DFT results

Task: estimate the MACE-MPA-0 (machine-learned potential) result for CdSc$_{2}$SnO$_{6}$ in P$\bar{6}$m2, No. 187 (remark: without LO-TO splitting).
Answer: highest optical phonon frequency at Γ 606 1/cm

Q: What does GGA-PBE give for ScInN$_{2}$ in R$\bar{3}$m, No. 166 ((10$\bar{1}$0) plane strained biaxially by +1%) (remark: without LO-TO splitting)?
A: The highest optical phonon frequency at Γ is 554 1/cm.

Q: What does PET-MAD-S 1.6 (machine-learned potential) give for TiTaC$_{2}$ in P4/mmm, No. 123 (remark: without LO-TO splitting)?
A: The highest optical phonon frequency at Γ is 572 1/cm.

Task: estimate the MACE-MPA-0 (machine-learned potential) result for Co$_{4}$Cu$_{3}$Al$_{7}$ in P3m1, No. 156 (remark: without LO-TO splitting).
Answer: highest optical phonon frequency at Γ 334 1/cm

Q: What does GGA-PBEsol give for K$_{2}$ClBr in R$\bar{3}$m, No. 166 ((0001)-plane biaxial strain: +1%, cell clamped out of plane) (remark: without LO-TO splitting)?
A: The highest optical phonon frequency at Γ is 144 1/cm.

Task: estimate the MACE-MPA-0 (machine-learned potential) result for Fe2Pd in I4/mmm (remark: without LO-TO splitting).
Answer: highest optical phonon frequency at Γ 219 1/cm

Q: What does GGA-PBE give for a sheet of ZrS2 (+2% biaxial strain in its plane) (remark: without LO-TO splitting)?
A: The highest optical phonon frequency at Γ is 318 1/cm.

Q: What does rev-vdW-DF2 give for Al$_{2}$SeS in P$\bar{6}$m2, No. 187 (remark: without LO-TO splitting)?
A: The highest optical phonon frequency at Γ is 472 1/cm.

Task: estimate the PET-OMat-S (machine-learned potential) result for W3NbSi8 in C2/m (remark: without LO-TO splitting).
Answer: highest optical phonon frequency at Γ 416 1/cm

Q: What does GFN1-xTB (tight binding) give for In$_{3}$P$_{2}$As in Imm2, No. 44 (remark: without LO-TO splitting)?
A: The highest optical phonon frequency at Γ is 340 1/cm.

In the lab, unstrained SnO2 (rutile, P42/mnm) shows a highest zone-centre phonon of 777 cm⁻¹ (single crystal, B2g mode).
Task: estimate the rigid-ion Morse (force field) result for rutile tin dioxide in P4$_{2}$/mnm, No. 136 (-3% [001] uniaxial strain) (remark: without LO-TO splitting).
Answer: highest optical phonon frequency at Γ 865 1/cm

Q: What does MACE-MPA-0 (machine-learned potential) give for a nanosheet of HfZrSn$_{2}$Se$_{8}$ (uniaxial ΔL/L$_{0}$ = +1.2% along the in-plane direction orthogonal to a shortest lattice vector) (remark: without LO-TO splitting)?
A: The highest optical phonon frequency at Γ is 200 1/cm.

Task: estimate the PBE+D3 result for In$_{2}$PAs in P$\bar{4}$m2, No. 115 ((001) plane strained biaxially by -1.2%) (remark: without LO-TO splitting).
Answer: highest optical phonon frequency at Γ 296 1/cm

Q: What does GGA-PBEsol give for In$_{3}$AlGa$_{2}$P$_{6}$ in P31m, No. 157 ((0001) plane strained biaxially by +1%) (remark: without LO-TO splitting)?
A: The highest optical phonon frequency at Γ is 405 1/cm.

Task: estimate the Stillinger-Weber (force field) result for a nanosheet of tungsten disulfide (+1% uniaxial strain along the shortest lattice vector, other dimensions fixed) (remark: without LO-TO splitting).
Answer: highest optical phonon frequency at Γ 486 1/cm

Task: estimate the GFN1-xTB (tight binding) result for In$_{2}$GaAl$_{2}$P$_{5}$ in R3m, No. 160 (remark: without LO-TO splitting).
Answer: highest optical phonon frequency at Γ 404 1/cm